Calculations on gaseous Zr(iPr)(OMe)3 (name: isopropyltrimethoxozirconium) with PBE0-D3(BJ)//ωB97X-D3(BJ) (remark: not checked against measurements) yield a vertical ionisation energy (VIE) of 7.74 eV and an adiabatic IE of 6.97 eV. With B2GP-PLYP-D3(BJ)//ωB97X-D3(BJ), we obtain for gaseous SnMe3(OMe) (name: methoxotrimethyltin) (remark: not checked against measurements) a vertical ionisation energy (VIE) of 9.25 eV and an adiabatic IE of 8.64 eV. Calculations on gaseous AsH2(OEt) (name: ethoxyarsine) with CCSD(T)//ωB97X-D3(BJ) (remark: not checked against measurements) yield a vertical ionisation energy (VIE) of 10.16 eV and an adiabatic IE of 9.09 eV. With PBE0-D3(BJ)//ωB97X-D3(BJ), we obtain for gaseous SnH3(OH) (name: trihydrido(hydroxo)tin) (remark: not checked against measurements) a vertical ionisation energy (VIE) of 10.51 eV and an adiabatic IE of 10.14 eV. With ωB97M-V//ωB97X-D3(BJ), we obtain for gaseous ZrCpBr (name: bromo(cyclopentadienyl)zirconium) (remark: not checked against measurements) a vertical ionisation energy (VIE) of 6.26 eV, an adiabatic IE of 6.24 eV and a vertical electron affinity EA_v of 0.65 eV. Calculations on gaseous GaPhCl2 (name: dichloro(phenyl)gallium) with r2SCAN-D4//ωB97X-D3(BJ) (remark: not checked against measurements) yield a vertical ionisation energy (VIE) of 9.49 eV, an adiabatic IE of 9.24 eV, a vertical electron affinity EA_v of 0.51 eV, an electron affinity (adiabatic) of 1.38 eV and a negative-ion vertical detachment energy of 2.51 eV. Calculations on gaseous MgH(NH2) (name: amidohydridomagnesium) with r2SCAN-D4//ωB97X-D3(BJ) (remark: not checked against measurements) yield a vertical ionisation energy (VIE) of 8.74 eV and an adiabatic IE of 8.45 eV. Calculations on gaseous AlH3(NEtMe2) (name: (ethyldimethylamine)trihydridoaluminium (DMEAA)) with ωB97M-V//ωB97X-D3(BJ) (remark: not checked against measurements) yield a vertical ionisation energy (VIE) of 9.67 eV and an adiabatic IE of 8.48 eV. With PBE0-D3(BJ)//ωB97X-D3(BJ), we obtain for gaseous IrClBr2 (name: dibromochloroiridium) (remark: not checked against measurements) a vertical ionisation energy (VIE) of 9.25 eV and a vertical electron affinity EA_v of 3.09 eV. With ωB97M-V//ωB97X-D3(BJ), we obtain for gaseous C7F8 (name: octafluorotoluene) a vertical ionisation energy (VIE) of 10.08 eV, an adiabatic IE of 9.71 eV and an electron affinity (adiabatic) of 0.80 eV. Calculations on gaseous YCp (name: (cyclopentadienyl)yttrium) with ωB97M-V//ωB97X-D3(BJ) (remark: not checked against measurements; a ground state's spin is unsure) yield a vertical ionisation energy (VIE) of 5.60 eV, an adiabatic IE of 5.55 eV, a vertical electron affinity EA_v of 0.25 eV and an electron affinity (adiabatic) of 0.32 eV. With r2SCAN-D4//ωB97X-D3(BJ), we obtain for gaseous IrCp(PMe3) (name: (cyclopentadienyl)(trimethylphosphine)iridium) (remark: not checked against measurements) a vertical ionisation energy (VIE) of 6.05 eV, an adiabatic IE of 5.84 eV, a vertical electron affinity EA_v of 0.36 eV, an electron affinity (adiabatic) of 0.72 eV and a negative-ion vertical detachment energy of 0.90 eV. Calculations on gaseous IrH2F (name: fluorodihydridoiridium) with CCSD(T)//ωB97X-D3(BJ) (remark: not checked against measurements) yield a vertical ionisation energy (VIE) of 9.63 eV, an adiabatic IE of 9.53 eV, a vertical electron affinity EA_v of 1.05 eV, an electron affinity (adiabatic) of 2.37 eV and a negative-ion vertical detachment energy of 2.65 eV. With B2GP-PLYP-D3(BJ)//ωB97X-D3(BJ), we obtain for gaseous Ge(NMe2)2 (name: bis(dimethylamido)germanium) (remark: not checked against measurements; spin-contaminated) a vertical ionisation energy (VIE) of 7.65 eV. Calculations on gaseous Ga(allyl)Me (name: (allyl)(methyl)gallium) with PBE0-D3(BJ)//ωB97X-D3(BJ) (remark: not checked against measurements) yield a vertical ionisation energy (VIE) of 6.86 eV, an adiabatic IE of 5.93 eV, a vertical electron affinity EA_v of 0.80 eV, an electron affinity (adiabatic) of 1.23 eV and a negative-ion vertical detachment energy of 1.52 eV. With ωB97M-V//ωB97X-D3(BJ), we obtain for gaseous SiH2(NEtMe) (name: (ethylmethylamido)dihydridosilicon) (remark: not checked against measurements) a vertical ionisation energy (VIE) of 6.92 eV, an adiabatic IE of 6.12 eV, a vertical electron affinity EA_v of 0.39 eV, an electron affinity (adiabatic) of 1.18 eV and a negative-ion vertical detachment energy of 1.97 eV. With r2SCAN-D4//ωB97X-D3(BJ), we obtain for gaseous NiBr2 (name: nickel dibromide) (remark: not checked against measurements) a vertical ionisation energy (VIE) of 10.13 eV and an electron affinity (adiabatic) of 2.69 eV. With ωB97M-V//ωB97X-D3(BJ), we obtain for gaseous YCl3 (name: yttrium trichloride) (remark: not checked against measurements) a vertical ionisation energy (VIE) of 11.57 eV, an adiabatic IE of 10.60 eV, a vertical electron affinity EA_v of 1.32 eV, an electron affinity (adiabatic) of 1.45 eV and a negative-ion vertical detachment energy of 1.61 eV. With CCSD(T)//ωB97X-D3(BJ), we obtain for gaseous MnI (name: manganese monoiodide) (remark: not checked against measurements) a vertical ionisation energy (VIE) of 7.66 eV, an adiabatic IE of 7.62 eV and an electron affinity (adiabatic) of 1.60 eV. Calculations on gaseous EtCOOH (name: propionic acid) with PBE0-D3(BJ)//ωB97X-D3(BJ) yield a vertical ionisation energy (VIE) of 10.49 eV and an adiabatic IE of 10.06 eV. Calculations on gaseous VO(NH2)2 (name: diamidooxovanadium) with r2SCAN-D4//ωB97X-D3(BJ) (remark: not checked against measurements) yield a vertical ionisation energy (VIE) of 7.87 eV, an adiabatic IE of 7.63 eV, a vertical electron affinity EA_v of 0.16 eV, an electron affinity (adiabatic) of 0.58 eV and a negative-ion vertical detachment energy of 1.31 eV. Calculations on gaseous PH(NMe2) (name: (dimethylamido)hydridophosphorus) with CCSD(T)//ωB97X-D3(BJ) (remark: not checked against measurements) yield a vertical ionisation energy (VIE) of 6.73 eV, an adiabatic IE of 6.62 eV, a vertical electron affinity EA_v of 0.15 eV, an electron affinity (adiabatic) of 0.77 eV and a negative-ion vertical detachment energy of 1.18 eV. With ωB97M-V//ωB97X-D3(BJ), we obtain for gaseous As(O)H2 (name: dihydridooxoarsenic) (remark: not checked against measurements; spin-contaminated) a vertical ionisation energy (VIE) of 10.12 eV. With ωB97M-V//ωB97X-D3(BJ), we obtain for gaseous RuF4 (name: ruthenium tetrafluoride) (remark: not checked against measurements) a vertical ionisation energy (VIE) of 12.79 eV, a vertical electron affinity EA_v of 4.15 eV, an electron affinity (adiabatic) of 4.58 eV and a negative-ion vertical detachment energy of 4.74 eV.